DFT results

bare hexagonal La2O3(0001), surface O atom (bonded to O and 4 La; 2.1 Å below the adsorbate-free surface's top heavy atom) beside reacted SF6 (split into F4S (on La) and 2 × F (on La)), coverage 0.83 per nm² / r2SCAN on r2SCAN+rVV10 geometries (remark: other products may be lower) / Bader charge of O (ground state): -0.77 e
amorphous HfO2 with 6.7 OH per nm², surface O atom (bonded to H and Hf, and to Si of the adsorbate; 1.3 Å below the adsorbate-free surface's top heavy atom) beside intact adsorbed SiH2, coverage 0.84 per nm² / r2SCAN on r2SCAN+rVV10 geometries (remark: one small patch, and a learned potential made the glass; at best metastable, as a reacted form is lower; a bond of the surface opens) / Bader charge of O (ground state): -1.42 e / Bader charge of O (with the core hole, counting its charge): -0.90 e
baddeleyite (zirconium(IV) oxide), defect pair of Nb at the Zr position and La at the Zr position, charge 0 / r²SCAN / Bader charge of O (one atom 0.7 Å from the defect's centre): -1.19 e / Bader charge of O (one atom 2.4 Å from the defect's centre): -1.32 e / Bader charge of O (one atom 2.5 Å from the defect's centre): -1.29 e / Bader charge of O (one atom 2.6 Å from the defect's centre): -1.29 e / Bader charge of Zr (one atom 2.8 Å from the defect's centre): 2.66 e / Bader charge of O (one atom 2.9 Å from the defect's centre, the lower in value of 2 sorts there): -1.34 e
Y2O3(111) (bixbyite, clean surface), surface O atom (bonded to H and 3 Y; 0.2 Å above the adsorbate-free surface's top heavy atom) beside reacted HCl (split into Cl (on Y) and H (on O)), coverage 0.52 per nm² / r2SCAN on r2SCAN+rVV10 geometries (remark: other products may be lower) / Bader charge of O (ground state): -1.42 e / Bader charge of O (with the core hole, counting its charge): -0.85 e
amorphous HfO2 capacitor with Ti3AlC(001) electrodes, O atom (bonded to 4 Hf at 2.02 to 2.56 Å; 3.6 Å from the defect's centre; 3.3 Å into the amorphous HfO2 from the electrode's outer plane) at an O vacancy (3.8 Å into the amorphous HfO2 from the electrode's outer plane) in a stack / r²SCAN (remark: one small model of the interface; the stack's own moments are left out) / Bader charge of O (ground state): -1.34 e / gain of electrons on the atom with a core hole (in the bands within about 1 eV of the Fermi level): 0.01
dehydrated a-SiO2 surface carrying free OH groups (1.4 per nm²) alongside strained, exposed Si atoms, O atom (bonded to C and Si; one of 2 alike) of intact adsorbed SiPh(OMe)3, coverage 0.69 per nm² / r2SCAN on r2SCAN+rVV10 geometries (remark: one small patch, and a learned potential made the glass; the surface is metastable, as it has a lower form; at best metastable, as a reacted form is lower) / Bader charge of O (ground state): -1.40 e / Bader charge of O (with the core hole, counting its charge): -0.78 e / adsorbate's gain of Bader electrons with the core hole (which overstates the charge transfer): 0.07 / range of the initial-state O 1s shifts over the like atoms (highest less lowest): 0.18 eV
ordered Hf0.5Zr0.5O2 (space group No. 7), defect pair of an O-site vacancy and Sc at the Hf position, polar orthorhombic phase, Hf and Zr in alternate (001) planes, charge +1, on the O site with 2 Hf at 2.04 to 2.13 Å and 1 Zr at 2.17 Å / r²SCAN / Bader charge of O (mean over 2 atoms 3.1 Å from the defect's centre): -1.32 e / Bader charge of Zr (one atom 3.2 Å from the defect's centre): 2.63 e / Bader charge of O (one atom 3.2 Å from the defect's centre): -1.32 e / Bader charge of Hf (one atom 3.2 Å from the defect's centre): 2.60 e / Bader charge of O (one atom 3.3 Å from the defect's centre): -1.36 e / Bader charge of O (one atom 3.4 Å from the defect's centre): -1.34 e
alpha-Al2O3 (space group R-3c), Mg on Al's site next to Si on Al's site, charge 0, atom: O with 1 Si at 1.84 Å, 2 Al at 1.84 to 1.89 Å and 1 Mg at 2.11 Å, 1.8 Å from the defect / r²SCAN / Bader charge of O (ground state): -1.65 e / change in the Bader charge of O (from the perfect crystal): 0.02 e